In interstitial in a-Zr2Al2O7, average of the lowest-energy sites of the cells | r2SCAN+rVV10 on r2SCAN geometries (remark: not checked against measurements; a learned potential made the glass) | transition level above valence band (+3/+1): 2.48 eV
monoclinic HfO2(001) film on an amorphous SiO2 substrate, Hf atom (bonded to 5 O at 1.94 to 2.21 Å; 2.7 Å from the defect's centre; 1.3 Å into the monoclinic HfO2 from the interface) at interstitial H (charge +1; 0.5 Å into the amorphous SiO2 from the interface) in a stack | r2SCAN ΔSCF on HSE06 geometries (remark: atoms' shifts narrowly missed their lab check; one small model of the interface; the frozen core made Hf's shifts 21% too large in test molecules) | core-level Hf 4f binding-energy shift (relative to the same atom without the defect): 1.01 eV
α-cristobalite SiO2(101) with 4.9 single silanols per nm², band of the torsion of OH bonded to Ge (mixed with the torsion of OH bonded to Si; the lower in wavenumber of 2 such; one mode per cell) at the reacting site after the step Ge-O-H* + Hf(NMe2)4 → Ge-O-Hf(NMe2)3* + HNMe2 (earlier: GeCl4 binds at O-H and loses Cl as HCl, then H2O replaces the grafted group's Cl with OH, releasing HCl (three times)), 1.6 nm² cell | rev-vdW-DF2 (remark: not checked against measurements; the product may have lower forms; less sure, as it couples to atoms that were held) | infrared intensity (per cell, field normal to the surface): 11 km/mol
ZrSiO4 (I41/amd), vacancy of O, charge +1, spin 1/2, about Cs symmetry, nucleus: O with 1 Si at 1.63 Å and 2 Zr at 2.16 to 2.23 Å, 3.51 Å from the atom with the most spin, mean of 2 alike | r2SCAN on HSE06 geometries (remark: this charge is never the stable one; in a test radical the isotropic part was over 25% off the all-electron value) | isotropic ¹⁷O hyperfine coupling a: -6.14 MHz | axial ¹⁷O hyperfine coupling b (A∥ = a + 2b): -2.69 MHz